Formula  Case  Method  Remark  Reaction energy per added molecule from 0 to 0.6 per nm² [eV]  Reaction energy per added molecule from 0.6 to 1.2 per nm² [eV]  Reaction energy per added molecule from 1.2 to 1.8 per nm² [eV]  Reaction energy per added molecule from 1.8 to 2.4 per nm² [eV]
bare Pt(111) slab  inhibitor layer of aniline (bound by aniline → aniline*), in-plane cell area 1.67 nm²  r²SCAN+rVV10  this method missed its lab check on layers' densities and losses  -2.89  -2.41  -1.92  0.35